Simulation summary

Within DFT-r2SCAN, K2Re3Se6 (C2/c) is found to have a V/N of 24.8 Å³/atom. Within DFT-PBE, LiMgHf2Ge2 (P-4m2) is found to have a V/N of 18.0 Å³/atom. AcPo (Fm-3m) was studied in DFT-PBE, where its V/N equals 40.4 Å³/atom. Ba3In2N2 (Cmcm) was studied in r²SCAN+rVV10, where its V/N equals 29.1 Å³/atom.